DFT results

crystal	space group	system	theory	remark	volume [Å³ per atom]
Ca4SeTe3	Cmmm	-	PET-OMat-S (machine-learned potential)	-	31.2
MnIr₄	I4/m	-	r²SCAN	not the ground state	14.1
Co₄P₄SeS₃	R3	+1.2% biaxial strain in the (10-10) plane	MACE-MPA-0+D3(BJ) (machine-learned potential)	-	13.7
ScAlN2	P4/nmm	at 3 GPa	PBEsol	-	9.8
TiCuSi2	P4/nmm	-	PET-OMat-S (machine-learned potential)	-	13.8
La₂GaAl₂Ge	P-6m2	-0.5% biaxial strain in the (0001) plane	PBEsol	-	23.1
Cs₄Ca₂Te₃S	Cm	-	LDA	-	43.4
MgCuP	P6₃mc	-	PBEsol	-	14.7
WMoIrNi	Pmmm	-	r2SCAN+rVV10	-	13.8
Ca4S3Se	P4/mmm	at 1.5 GPa	TM	-	23.0
Ca2Mg3Zn	R-3m	-	PET-OMAD-S (machine-learned potential)	-	25.3
Mo₃SnS₇Te	P3m1	+0.5% uniaxial strain along [1-100]	HSE06+D3(BJ)	-	18.5
KAlTe₂	C2/c	-	LDA	doubtful: it relaxed to a cell whose proportions differ from the given one's by over 8%	33.4
AgSnGaF₆	P312	at 10 GPa	AM05	-	13.2
LiSr₂AuO₄	P4/mmm	-	r²SCAN	-	14.0
Ga4PAs3	Pm	-	PET-OMAD-S (machine-learned potential)	-	22.0
BaMgPt2In	I-4m2	-	LDA	-	22.2
MgHgSe₂	P-4m2	+1.2% biaxial strain in the (001) plane	r²SCAN	-	28.0
CsRbK₂BeAs₂	R3m	-	LDA+SOC	-	34.6
Mg₃Ga	Pm-3m	-	optB88-vdW	-	20.8
HfV₂C₂	Immm	-	PBEsol	doubtful: it relaxed to a cell whose proportions differ from the given one's by over 8%	11.8
Au₃AlGa₂O₆	C2/m	-	HSE06	-	11.7
In₃GaAsSb₃	R3m	-	LDA	-	30.7
SnSi4C	Imm2	-	LDA	-	18.0
PtP₂O₂	R-3m	at 3 GPa	r2SCAN+rVV10	-	14.7
YV₂Ga₂	I4/mmm	-	SevenNet-0 (machine-learned potential)	-	17.8
In₂Sn	P6₃/mmc	-	r²SCAN	-	26.9
HfMoV₄	F-43m	-	PBEsol	-	14.7
Mg₄SnSiO₈	F-43m	-	rMS-RPBEl	-	10.8
YCdSi	P-62m	-	HSE06	-	21.5
MoSnO₄	P2₁3	-	GAM	-	18.6
Nb₄ZnAlC₂	P-6m2	-	r²SCAN	-	14.6